1. FeCo4 (I4/m), isolated V impurity: r2SCAN V solution enthalpy 0.16 eV, enthalpy of dissolution per V atom at saturation 0.47 eV, volume change per V solute atom 1.7 Å3
2. Rh7Ir3 (C2/m), isolated V impurity: r2SCAN V solution enthalpy -1.87 eV, enthalpy of dissolution per V atom at saturation 0.16 eV, volume change per V solute atom -0.9 Å3